First-principles data

In7Tl6NaS14 in R-3 was studied in r2SCAN, where its E_form equals -0.75 eV/atom.
Gd5Sc3O12 in P1 was studied in r2SCAN, where its mean atomic volume equals 14.2 Å^3/atom.
Within HSE06, TiMgF6 in R-3 is found to have a calculated band gap of 7.05 eV.
Within r2SCAN, YGeTe3 in R-3 is found to have a theoretical density of 5.12 g/cc and a cohesive energy of the solid of 3.85 eV/atom.